First-principles data

Ba2TiSnO6 (P4/mmm), +1.6% biaxial strain in the (001) plane by rigid-ion Morse (force field) -> mean atomic volume 13.7 Å³ per atom
Mg2AsBr (R3m), at 2 GPa by PBE -> mean atomic volume 27.6 Å³ per atom
STeW (No. 160), R3m site ordering, fraction of unlike pairs = 40% by MACE-MPA-0+D3(BJ) (machine-learned potential) -> mean atomic volume 21.2 Å³ per atom
Br4CMg4 (No. 139), under an applied pressure of 3 GPa by PBE+D3 -> mean atomic volume 19.0 Å³ per atom
Ge2PdPt3Si2 (No. 6) by r²SCAN -> mean atomic volume 15.7 Å³ per atom
C6Ta5Zr (No. 164), uniaxial strain ε = +2% along [11-20] by PBEsol -> mean atomic volume 11.3 Å³ per atom
NbO6PbSr2 (No. 123) by MACE-MPA-0 (machine-learned potential) -> mean atomic volume 15.5 Å³ per atom
GeSc3Sn (No. 221) by AM05 -> mean atomic volume 24.4 Å³ per atom
HfN5NbTi2Zr (No. 44), uniaxial strain ε = +2% along [010] by r²SCAN -> mean atomic volume 10.9 Å³ per atom
Al2Ga3InP6 (No. 115), biaxial ε_∥ = -3%, (110) plane by GFN1-xTB (tight binding) -> mean atomic volume 21.9 Å³ per atom
B3PSb2 (No. 119) by PET-MAD-S 1.6 (machine-learned potential) -> mean atomic volume 15.7 Å³ per atom
CNNbTa (No. 156), biaxial ε_∥ = +2.4%, (0001) plane by PBEsol -> mean atomic volume 11.0 Å³ per atom